First-principles data

compound, space group, method, result
NaMo3O8, C2/m, r²SCAN+U, nearest-neighbour bond length d(Mo–O) 1.71 Å; nearest-neighbour bond length d(Na–O) 2.41 Å
Ti2TaIr3, Pmma, r2SCAN, nearest-neighbour bond length d(Ti–Ir) 2.64 Å; nearest-neighbour bond length d(Ta–Ir) 2.71 Å
potassium indium oxide K₄InO₃, P1̄, r2SCAN, nearest-neighbour bond length d(In–O) 2.10 Å; nearest-neighbour bond length d(K–O) 2.57 Å
AgTeSe, R3m, r²SCAN+rVV10, nearest-neighbour bond length d(Te–Se) 2.51 Å; nearest-neighbour bond length d(Ag–Se) 2.74 Å
indium tin vanadium bromide InSnVBr₆, P312, r²SCAN+U+rVV10, nearest-neighbour bond length d(V–Br) 2.62 Å; nearest-neighbour bond length d(Sn–Br) 2.82 Å; nearest-neighbour bond length d(In–Br) 3.17 Å
tungsten ruthenium boride WRuB, Pnma, r2SCAN, nearest-neighbour bond length d(Ru–B) 2.12 Å; nearest-neighbour bond length d(W–B) 2.36 Å
MgNiP₄O₁₂, C2/c, r²SCAN+U, nearest-neighbour bond length d(P–O) 1.47 Å; nearest-neighbour bond length d(Mg–O) 1.99 Å; nearest-neighbour bond length d(Ni–O) 2.01 Å
Zn-In-Ga compound ZnIn₅Ga₄, C2/m, r2SCAN, nearest-neighbour bond length d(Zn–Ga) 2.63 Å; closest Ga–Ga contact distance 2.77 Å; nearest-neighbour bond length d(In–Ga) 2.87 Å
lithium zinc arsenide LiZn₄As₃, R3̄m, r2SCAN, nearest-neighbour bond length d(Zn–As) 2.43 Å; nearest-neighbour bond length d(Li–As) 2.90 Å
Ba-La-Ag compound Ba₃LaAg₄, Pm, r2SCAN, closest Ag–Ag contact distance 2.96 Å; nearest-neighbour bond length d(La–Ag) 3.18 Å; nearest-neighbour bond length d(Ba–Ag) 3.37 Å
C₈H₆Br₂O, P2₁2₁2₁, r²SCAN+rVV10, nearest-neighbour bond length d(C–H) 1.08 Å; nearest-neighbour bond length d(C–O) 1.22 Å; closest C–C contact distance 1.38 Å; nearest-neighbour bond length d(C–Br) 1.89 Å
yttrium iron silicide YFe₄Si₆, I4̄2m, r2SCAN, nearest-neighbour bond length d(Fe–Si) 2.19 Å; nearest-neighbour bond length d(Y–Fe) 2.98 Å
rubidium sodium scandium iodide Rb₂NaScI₆, Fm3̄m, r²SCAN+rVV10, nearest-neighbour bond length d(Sc–I) 2.86 Å; nearest-neighbour bond length d(Na–I) 3.05 Å; nearest-neighbour bond length d(Rb–I) 4.18 Å
gallium tin germanide GaSnGe₂, I4̄2d, r2SCAN, nearest-neighbour bond length d(Ga–Ge) 2.47 Å; nearest-neighbour bond length d(Sn–Ge) 2.65 Å
Ba-Rh-Pt compound Ba₈RhPt₂, C2/m, r²SCAN+rVV10, nearest-neighbour bond length d(Ba–Rh) 2.94 Å; nearest-neighbour bond length d(Ba–Pt) 2.98 Å
La-Zn-Ga compound LaZn₃Ga₄, P4/mmm, r2SCAN, closest Zn–Zn contact distance 2.41 Å; nearest-neighbour bond length d(Zn–Ga) 2.57 Å; nearest-neighbour bond length d(La–Zn) 3.32 Å
Sr2Pt2Bi3, C2/m, r²SCAN+rVV10, nearest-neighbour bond length d(Pt–Bi) 2.82 Å; nearest-neighbour bond length d(Sr–Pt) 3.28 Å
Cu₂Mn₃Sn(PO₄)₆, P1, r²SCAN+U, nearest-neighbour bond length d(P–O) 1.48 Å; nearest-neighbour bond length d(Mn–O) 1.84 Å; nearest-neighbour bond length d(Cu–O) 1.96 Å; nearest-neighbour bond length d(Sn–O) 1.97 Å
protactinium uranium plutonium arsenide PaU₂PuAs₄, P2/m, r2SCAN, nearest-neighbour bond length d(Pa–As) 2.92 Å; nearest-neighbour bond length d(U–As) 2.92 Å; nearest-neighbour bond length d(Pu–As) 2.94 Å
Sr-Sc-In compound SrScIn₂, P4/mmm, r2SCAN, nearest-neighbour bond length d(Sc–In) 3.34 Å; nearest-neighbour bond length d(Sr–In) 3.34 Å
Gd4PdGa12, Im-3m, r2SCAN, nearest-neighbour bond length d(Pd–Ga) 2.57 Å; closest Ga–Ga contact distance 2.77 Å; nearest-neighbour bond length d(Gd–Ga) 3.05 Å
Ca-Ni compound Ca₂Ni₁₇, R3̄m, r2SCAN, closest Ni–Ni contact distance 2.33 Å; nearest-neighbour bond length d(Ca–Ni) 2.93 Å
Mg-Ag-Bi compound Mg₄Ag₃Bi, R3̄m, r2SCAN, nearest-neighbour bond length d(Mg–Ag) 2.75 Å; nearest-neighbour bond length d(Mg–Bi) 3.08 Å
Ca-Rh-Zn-Ga compound CaRhZn₂Ga, Imm2, r2SCAN, nearest-neighbour bond length d(Rh–Ga) 2.48 Å; closest Zn–Zn contact distance 2.50 Å; nearest-neighbour bond length d(Ca–Zn) 3.10 Å